monoclinic ZrNb<sub>5</sub>C<sub>6</sub> (C2/m), N<sub>i</sub>
functional: DFT (r2SCAN)
M<sub>tot</sub>(host cell + one N atom) − M<sub>tot</sub>(host cell): 0.00 Bohr magnetons

monoclinic MgCdZn<sub>2</sub>S<sub>4</sub> (Pc)
functional: DFT (r2SCAN)
modulus of rigidity (G): 25 GPa
Young's modulus E: 68 GPa

α-germanium telluride (R3m), (01-15) facet
functional: r2SCAN+rVV10
specific surface energy: 0.38 J/m²

monoclinic Ba<sub>2</sub>Cu<sub>5</sub>Si<sub>4</sub> (C2/m)
functional: DFT (r2SCAN)
formation energy: -0.27 eV atom⁻¹

monoclinic Hf<sub>6</sub>CN<sub>5</sub> (C2/m)
functional: DFT (r2SCAN)
ρ: 13.60 g cm⁻³
signed distance to the hull of all other phases (positive above): 10 meV/atom
cohesive energy per atom: 7.66 eV atom⁻¹
D(E<sub>F</sub>): 0.25 per eV per atom

orthorhombic SrRu<sub>2</sub>B<sub>2</sub> (Fddd), (100) facet
functional: DFT (r2SCAN)
specific surface energy: 1.68 J/m²

Li2BaAu3 (P6/mmm)
functional: r2SCAN+rVV10
cell volume per atom: 20.4 Å3/atom

Ba3Sn2 (R-3), (0001) surface
functional: r2SCAN+rVV10
specific surface energy: 0.50 J/m²

MgMnO3 (R-3)
functional: hybrid DFT (HSE06)
formation energy: -2.17 eV atom⁻¹

SrPtBi2 (P4/nmm), (101) surface
functional: RPBE
RPBE adsorption energy of H: -0.112 eV
ΔE_CO* (RPBE): -0.85 eV
RPBE adsorption energy of H relative to that of CO: 0.74 eV

orthorhombic Dy<sub>2</sub>Se<sub>2</sub>S (Immm)
functional: r2SCAN+rVV10
remark: 4f levels left out
calculated energy gap: 1.31 eV

monoclinic Mg<sub>4</sub>Cu (C2/m)
functional: OFR2
cell volume per atom: 19.8 Å3/atom

orthorhombic manganese selenate (Pnma)
functional: r2SCAN+U+rVV10
formation energy: -1.28 eV atom⁻¹

tetragonal PrPaO<sub>4</sub> (I4<sub>1</sub>/amd), (112) facet
functional: the study of adsorption in HSE06 (starting from r2SCAN's structures)
E<sub>ads</sub>(H) from HSE06: 0.43 eV

Sr3In8Sn3 (Cm)
functional: r2SCAN+rVV10
magnetic moment per atom: 0.00 Bohr magnetons per atom

monoclinic La<sub>24</sub>ScGa<sub>7</sub>O<sub>48</sub> (Cm)
functional: r2SCANh
ρ: 6.09 g cm⁻³
signed distance to the hull of all other phases (positive above): 9 meV/atom

monoclinic Ag<sub>3</sub>Al<sub>5</sub> (Cm)
functional: r2SCAN+rVV10
magnetic moment per atom: 0.00 Bohr magnetons per atom

hexagonal Hf<sub>5</sub>Si<sub>3</sub> (P6<sub>3</sub>/mcm), compare: mixture
functional: DFT (LDA)
V<sub>LDA</sub>: 17.56 Å3/atom
E<sub>form</sub> calculated within the LDA: -0.804 eV atom⁻¹
expt.: formation enthalpy -559 kJ/mol (298 K)

Ti<sub>3</sub>InC<sub>2</sub> MAX phase, (0001) facet
functional: DFT (r2SCAN)
specific surface energy: 1.82 J/m²

zinc silicate phase IV, Zn<sub>O</sub>
functional: the study of a defect in DD-RSH-CAM (with r2SCAN's lattice and size correction)
donor ionisation energy E<sub>C</sub> − E<sub>D</sub> calculated with DD-RSH-CAM: 1.07 eV
acceptor charge transition level (CTL) of the defect above E<sub>V</sub> in DD-RSH-CAM: 6.72 eV
DD-RSH-CAM depth of the defect's deepest level from the nearer band edge: 2.92 eV

Pd5Ag2Sb (I4/mmm), (116) surface
functional: DFT (r2SCAN)
specific surface energy: 1.26 J/m²

rhombohedral CdGa<sub>4</sub>Sb<sub>4</sub>S (R3m)
functional: r2SCAN+rVV10
modulus of rigidity (G): 31 GPa
Young's modulus E: 78 GPa

tetragonal Y<sub>3</sub>Ge<sub>6</sub>N<sub>11</sub> (P4bm), (100) facet
functional: r2SCAN+rVV10
remark: the crystal distorts in a learned potential
electron affinity at the semilocal level: 1.40 eV
semilocal ionisation potential IP = E<sub>vac</sub> − E<sub>V</sub>: 4.61 eV

triclinic Cs<sub>24</sub>Cr<sub>7</sub>VO<sub>28</sub> (P1)
functional: hybrid DFT (HSE06)
calculated energy gap: 2.85 eV